Computed values

Calculations on potassium thallium copper oxide (KTl3Cu4O4) [Cm] (temperature: 300, bands: hse06, carriers: holes, doping: 19) with perturbation theory (r2SCAN+U) yield an ε_∞ (AMSET input) of 6.3. With perturbation theory (r2SCAN), we obtain for Ba2AgAsTe [P63/mmc] (temperature: 300, bands: hse06, carriers: holes, doping: 19) an ε_∞ (AMSET input) of 8.9. Calculations on KNaAl2Bi2Sb6 [Pmn2_1] (temperature: 600, bands: hse06, carriers: electrons, doping: 19) with perturbation theory (r2SCAN) yield an ε_∞ (AMSET input) of 13.5. With perturbation theory (r2SCAN), we obtain for palladium tin sulfide (PdSnS) [P2_13] (temperature: 600, bands: hse06, carriers: holes, doping: 19) an ε_∞ (AMSET input) of 27.4. With perturbation theory (r2SCAN), we obtain for Y2GeI2 [R-3m] (temperature: 900, bands: hse06, carriers: electrons, doping: 19) an ε_∞ (AMSET input) of 10.1. With perturbation theory (r2SCAN), we obtain for tungsten molybdenum telluride (W5MoTe12) [P-62m] (temperature: 900, bands: hse06, carriers: electrons, doping: 19) an ε_∞ (AMSET input) of 14.6. With perturbation theory (r2SCAN), we obtain for RuSbAs [P2_1/c] (temperature: 600, bands: hse06, carriers: electrons, doping: 19) an ε_∞ (AMSET input) of 21.1. With perturbation theory (r2SCAN), we obtain for cesium potassium indium antimonide (CsKIn2Sb8) [Pmn2_1] an ε_∞ (AMSET input) of 10.7.